Simulation summary

* initially bare Mo(110), then modified (added Br: 3.6 per nm²), recoil ejection of MoBr from the surface, kick along the outward normal to the group MoBr as a whole with ligands that it shared with its neighbours, which has 10 Mo-Mo and 2 Br-Mo bonds to the surface and whose Mo lies 2.07 Å below the highest atom, 0.84 nm² cell at 0 K, one trajectory after a recoil of 9.744 eV: r2SCAN molecular dynamics outward z-displacement of MoBr at time 16.39 fs 0.520 Å, outward z-displacement of MoBr at time 34.19 fs 1.04 Å, outward z-displacement of MoBr at time 53.6 fs 1.54 Å, outward z-displacement of MoBr at time 75.13 fs 2.03 Å, outward z-displacement of MoBr at time 99.18 fs 2.50 Å, outward z-displacement of MoBr at time 130.12 fs 3.01 Å